We ran PBEsol on orthorhombic TaTiN₂ in Amm2 and found that its ΔHf is -1.47 eV atom⁻¹.

We ran PET-OMat-S (machine-learned potential) on trigonal AuGaTe₂ in P3̄m1 and found that its ΔHf is -0.06 eV atom⁻¹.

When rhombohedral NbSi₄CGe₄ in R3m is calculated with rev-vdW-DF2, the ΔHf is 0.34 eV atom⁻¹.

When hexagonal InBN₂ in P6̄m2 is calculated with rev-vdW-DF2, the ΔHf is 1.05 eV atom⁻¹.

We ran r²SCAN+D4 on Hg2BiCl in R3m (remark: doubtful: it includes the strain energy of another functional's geometry) and found that its ΔHf is -0.14 eV atom⁻¹.

We ran PET-OMat-S+D3(BJ) (machine-learned potential) on monoclinic GeHf₅N₈ in Pm and found that its ΔHf is -1.38 eV atom⁻¹.

When tetragonal Pt₂AgZn in P4/mmm is calculated with PET-OMAD-S (machine-learned potential), the ΔHf is -0.28 eV atom⁻¹.

We ran r²SCAN+rVV10+SOC on trigonal Hf₃Ta₃Al₂C₄ in P3m1 (remark: doubtful: it includes the strain energy of another functional's geometry) and found that its ΔHf is -0.80 eV atom⁻¹.

We ran PBEsol on tetragonal NiPdGe in P4/nmm and found that its ΔHf is -0.51 eV atom⁻¹.

When rhombohedral SnGe₂Sb₂S₆ in R3m is calculated with rev-vdW-DF2, the ΔHf is -0.35 eV atom⁻¹.

We ran PBEsol on hexagonal CaPbP in P6̄m2 and found that its ΔHf is -0.36 eV atom⁻¹.

When rhombohedral CoAuSi₂As₂ in R3m is calculated with PBE (remark: doubtful: it includes the strain energy of another functional's geometry), the ΔHf is 0.07 eV atom⁻¹.

We ran AM05 on C54 NbSi2 in Fddd (remark: doubtful: it includes the strain energy of another functional's geometry) and found that its ΔHf is -0.67 eV atom⁻¹. Experiment gives NbSi2 (P6222) a formation enthalpy of -138.2 kJ/mol.

When Cd2SbNbAs4 in Pmm2 is calculated with r2SCAN, the ΔHf is -0.05 eV atom⁻¹.

We ran LDA on hexagonal TiN in P6₃/mmc (remark: doubtful: it includes the strain energy of another functional's geometry) and found that its ΔHf is -2.11 eV atom⁻¹. In the lab, TiN (NaCl type, Fm-3m) shows a formation enthalpy of -336.6 kJ/mol.

We ran SevenNet-l3i5 (machine-learned potential) on orthorhombic Si₃ZrO₈ in Cmmm and found that its ΔHf is -2.06 eV atom⁻¹.

We ran r²SCAN+rVV10 on tetragonal Re₂RuB₂ in P4/mbm (remark: doubtful: it includes the strain energy of another functional's geometry) and found that its ΔHf is -0.11 eV atom⁻¹.

We ran LDA on TiSiC2 in P63mc and found that its ΔHf is -0.07 eV atom⁻¹.

We ran LDA on tetragonal GeZnO₂ in P4/nmm (remark: doubtful: it includes the strain energy of another functional's geometry) and found that its ΔHf is -1.20 eV atom⁻¹.

We ran PBEsol on hexagonal CoFe in P6̄m2 (remark: doubtful) and found that its ΔHf is 0.08 eV atom⁻¹.

When tetragonal SnGeS₂ in P4/nmm is calculated with r2SCAN (remark: doubtful: it includes the strain energy of another functional's geometry), the ΔHf is -0.19 eV atom⁻¹.

We ran PW91 on orthorhombic C₃Si₅ in Amm2 (remark: doubtful: it includes the strain energy of another functional's geometry) and found that its ΔHf is 0.48 eV atom⁻¹.

We ran PBEsol on hexagonal BN (remark: doubtful: it includes the strain energy of another functional's geometry) and found that its ΔHf is -1.32 eV atom⁻¹. In experiments on it, the formation enthalpy is -59.97 kcal/mol (hexagonal, 298 K, fluorine combustion calorimetry).

When Bi3Ta2N3O4 in I-4m2 is calculated with PBEsol, the ΔHf is -0.98 eV atom⁻¹.

We ran PET-MAD-S 1.6 (machine-learned potential) on monoclinic Sn₂Sb₂SeTe₄ in Cm and found that its ΔHf is -0.20 eV atom⁻¹.

We ran LDA on cubic VOs₂Al in Fm3̄m and found that its ΔHf is -0.46 eV atom⁻¹.

When cubic CoZnMn₄O₈ in F4̄3m is calculated with PBE+U, the ΔHf is -1.85 eV atom⁻¹.

When BaCaNb2O6 in Amm2 is calculated with revPBE, the ΔHf is -2.75 eV atom⁻¹.

We ran SevenNet-0 (machine-learned potential) on rhombohedral CuAsSe₂ in R3m (remark: doubtful: it relaxed to a cell whose proportions differ from the given one's by over 8%) and found that its ΔHf is -0.03 eV atom⁻¹. In experiments on CuAsSe2 (phase not stated), the formation enthalpy is -73.8 kJ/mol, or -0.191 eV/atom (298 K, EMF).

When tetragonal Nb₄CN₂ in I4/mmm is calculated with PET-MAD-S 1.6 (machine-learned potential), the ΔHf is -0.99 eV atom⁻¹.

When trigonal LaBiGa₂O₆ in P3̄m1 is calculated with PBE (remark: doubtful: it includes the strain energy of another functional's geometry), the ΔHf is -1.99 eV atom⁻¹.

When trigonal Sb₃TeSe₂ in P3̄m1 is calculated with r²SCAN+D3(BJ) (remark: doubtful: it includes the strain energy of another functional's geometry), the ΔHf is -0.15 eV atom⁻¹.